Simulation summary

| compound | space group | theory | remark | result |
|---|---|---|---|---|
| NbAcO4 | I4_1/a | r2SCAN | - | theoretical density 6.94 g/cm³; cohesive energy Ec 6.98 eV atom⁻¹ |
| Cd2SeBr2 | P-3m1 | HSE06+D3 | - | formation energy -0.84 eV atom⁻¹ |
| Sb2S3 | P2_1/m | PBEsol | without LO-TO splitting | top zone-centre optical mode 315 cm^-1 |
| RhIrAl2 | P4/mmm | r2SCAN | - | theoretical density 10.90 g/cm³; signed distance to the hull of all other phases (positive above) -1 meV/atom; cohesive energy Ec 6.04 eV atom⁻¹; DOS at the Fermi level 0.26 per eV per atom |
| TiNbC2 | P63/mmc | PBEsol | - | formation energy -0.74 eV atom⁻¹ |
| elpasolite YNaRb2F6 | Fm-3m | HSE06 | - | theoretical bandgap 8.70 eV |
| SiI2 | P-3m1 | r2SCAN+rVV10 | - | V/N 34.1 Å³/atom |
| SrKF3 | R3c | DD-r2SCANH with spin-orbit coupling | - | theoretical bandgap 12.09 eV |
| La2O2(CN2) | Cmce | r2SCAN | - | static relative permittivity 17.3 |
| BiBaTe3 | P4/nmm | r2SCAN+rVV10 | - | net magnetic moment μ 0.00 μB per atom |
| Hg2SeBr2 | I-4m2 | HSE06+D3 | - | formation energy -0.41 eV atom⁻¹ |
| NbO2(ClO2) | P21 | HSE06 | - | theoretical bandgap 2.85 eV |
| BeCuP | F-43m | HSE06 | - | formation energy -0.18 eV atom⁻¹ |
| CaKF3 | R3c | PBEsol | - | formation energy -3.46 eV atom⁻¹ |
| Cu2Ga2Te3S | Fmm2 | r2SCAN+rVV10 | - | formation energy -0.38 eV atom⁻¹ |
| Rh3TmB2 | P6/mmm | r2SCAN | - | r2SCAN full-QHA average linear CTE at room temperature 10.9 ×10⁻⁶ K⁻¹; proportion of the positive part of the thermal expansion coefficient α at room temperature cancelled by phonons with Grüneisen parameter γ < 0, from the r2SCAN functional 0.0 % |